## ZrN, (10-10)-oriented film, about 8 Å thick, with Ta for the outermost Zr
vdW-DF-C09 results
workfunction: 3.43 eV

## HfC, (001)-oriented film, about 12 Å thick, with Zr for the outermost Hf
PBE results
density of electronic states g(E) within roughly 0.2 eV on either side of the Fermi level: 0.154 states/eV per atom

## YB2C2 (P4/mbm), (101) surface, 7.3 Å film
r2SCAN results
remark: doubtful: it includes the strain energy of another functional's geometry
surface energy per unit area: 1.99 J/m^2

## AlNiCu (I4mm)
PBE results
density of electronic states g(E) within roughly 0.2 eV on either side of the Fermi level: 0.462 states/eV per atom

## Sn3GeO8 (Pmmm), neutral O vacancy (site 3 of 4), 24-atom cell
r2SCAN results
average outward movement of the atoms coordinating the defect site: -0.062 Å
greatest distance moved by any host atom: 0.306 Å

## güggenite (Cu<sub>2</sub>MgO<sub>3</sub>), (010) face, 9.5 Å film
PBE results
mean NN distance: 1.963 Å
extent of the slab's atomic coordinates along the surface normal: 7.685 Å
minimum distance between any two atoms: 1.904 Å

## Co<sub>3</sub>Mn (110) (Pmmm), 6.1 Å film
r2SCAN results
net magnetic moment μ: 2.27 μB per atom

## RuP, (100) film, about 8 Å thick, with Sb for the outermost P
PBEsol results
workfunction: 4.42 eV

## ZnMgO<sub>2</sub> (R-3m), phosphorus replacing oxygen (next to 3 Mg and 3 Zn), 1 in 16
BLYP results
calculated largest eigenvalue gap in the neighborhood of the Fermi level: 0.982 eV
calculated HOMO-LUMO energy gap ΔE<sub>HL</sub>: 0.000 eV
measured: Mg0.5Zn0.5O (alloy): band gap 4.5 eV (film)

## Ga<sub>3</sub>In<sub>3</sub>LaLi (P-4m2)
revPBE+D3(BJ) results
calculated bandgap energy: 0.00 eV

## Pb<sub>4</sub>SO<sub>3</sub>, 2D slab
RPBE results
electron affinity (EA): 2.10 eV

## BiSbI6 (R3), sheet, 1 layer
HSE06@PBE results
electron affinity (EA): 3.67 eV

## Pt<sub>4</sub>SeS<sub>7</sub>, bromine replacing sulfur (site 1 of 3) in a sheet, 1 in 21
HSE06 results
remark: doubtful
ionization potential (IP): 5.06 eV

## orthorhombic MnP (001) (Pnma), 11.7 Å film
PBE results
net magnetic moment μ: 0.85 μB per atom

## Ga<sub>8</sub>Se<sub>5</sub>S<sub>3</sub> (P3m1)
r²SCAN+D3(BJ) results
cell length a: 3.689 Å
lattice constant c: 31.81 Å

## AlIn<sub>2</sub>As<sub>3</sub> (100) (I-4m2), 4.3 Å film
RPBE+D3 results
calculated bandgap energy: 1.62 eV